Calculations on the (1 0 0) facet of Zr2Sb [#139] (t_film = 6.1 Å) with HSE06 hybrid DFT yield a density of states within about 0.2 eV of the Fermi level of 1.028 states/eV per atom.

Calculations on Si substituting for Ga (next to 4 N) in Ga3AlN3As [Cm] (16.7% Si) with v2-sregTM yield a density of states within about 0.4 eV of the Fermi level of 0.083 states/eV per atom.

With HSE06 hybrid DFT, we obtain for the (11-20) facet of ordered Cs0.5Rb0.5YSe2 [#187] (t_film = 8.4 Å) an electron affinity of 1.76 eV.

With DFT (PBEsol), we obtain for YTaIr2Sb2 [#31] (remark: without LO-TO splitting) a highest zone-center phonon of 229 cm-1.

With BEEF-vdW, we obtain for the (1 1 0) facet of VMnFeGa [#216] (t_film = 8.0 Å) (remark: doubtful) a computed band gap of 0.00 eV.

Calculations on CeYRh2P2 [#7] with DFT (PBEsol) yield a volume of 18.3 Å³/atom.

Calculations on Sb(Se) (next to 4 Zn) in ordered Cd0.25Zn0.75Se [#115] (on 1 of 16 sublattice sites) with DFT-LDA (remark: doubtful: the k-mesh, or the interpolation on it, may be too coarse) yield a net spin moment of the cell of 0.211 μB and a largest spin moment on one atom of 0.090 μB.

With r2SCAN meta-GGA, we obtain for Br(Mn) (q = 0) in RbMnCl2Br [#140] (supercell of 40 atoms) a net spin moment of the cell of 2 μB and a largest spin moment on one atom of 4.563 μB.